Relaxed structures from a DFT study of a free-standing (112) film of 12 cation layers cut from tetragonal (P42/nmc) HfO2; indexed on a 3.6 × 3.6 × 5.2 Å cell, bare

They can include metastable forms, forms that only their symmetry keeps from distorting, and reference structures, such as a clean host or a free molecule. Many lattices were held, and may come from another functional. Learned potentials proposed many of the starting structures, and made any amorphous part.

A film (24 Hf and 48 O atoms), relaxed in r2SCAN+rVV10:
72
Lattice="5.0421 0 0 0 7.2123 0 0 0 34.7" pbc="T T F"
O 1.219 2.018 6.986
O 4.063 4.875 7.013
O 3.655 2.107 7.159
Hf 2.417 0.436 7.423
Hf 2.492 3.761 7.46
O 1.58 5.753 7.529
O 4.214 0.037 8.313
Hf 4.951 1.98 8.729
Hf 4.925 5.414 8.764
O 1.161 3.66 9.09
O 1.697 0.845 9.186
O 3.659 3.707 9.192
O 4.257 1.397 10.605
O 1.165 5.795 10.555
O 3.684 5.878 10.672
Hf 2.408 4.098 10.865
Hf 2.448 0.322 11.026
O 1.736 2.275 11.47
O 4.251 3.772 11.905
Hf 4.947 5.703 12.38
Hf 4.952 1.976 12.521
O 1.172 0.155 12.71
O 3.694 0.265 12.797
O 1.735 4.667 12.761
O 1.169 2.328 14.199
O 4.269 5.149 14.226
O 3.694 2.43 14.309
Hf 2.428 0.626 14.469
Hf 2.437 4.1 14.586
O 1.751 6.035 15.1
O 4.263 0.316 15.525
Hf 4.95 2.247 16.04
Hf 4.956 5.732 16.146
O 1.176 3.913 16.302
O 1.745 1.207 16.382
O 3.699 4.03 16.415
O 1.169 6.077 17.806
O 4.262 1.7 17.873
O 3.687 6.189 17.934
Hf 2.424 4.373 18.066
Hf 2.433 0.663 18.216
O 1.713 2.585 18.705
O 4.194 4.059 19.212
Hf 4.95 6.023 19.626
Hf 4.97 2.28 19.829
O 1.17 0.449 19.908
O 1.685 4.92 19.973
O 3.682 0.615 20.069
O 1.209 2.538 21.471
O 4.253 5.55 21.456
O 3.751 2.73 21.677
Hf 2.501 4.388 21.741
Hf 2.433 0.915 21.753
O 1.724 6.301 22.24
O 4.082 0.637 22.968
O 1.212 4.171 23.331
Hf 0.006 6.133 23.325
Hf 4.98 2.529 23.472
O 1.436 1.13 23.721
O 3.744 4.531 23.654
O 3.631 2.436 25.087
Hf 2.374 4.486 25.159
O 0.832 5.89 25.259
O 3.333 6.506 25.426
O 1.061 2.892 25.537
Hf 2.201 0.991 25.75
O 3.362 4.387 26.864
Hf 4.74 6.064 26.913
O 0.609 0.714 27.005
Hf 4.651 2.759 26.973
O 3.212 1.425 27.422
O 0.574 4.502 27.714
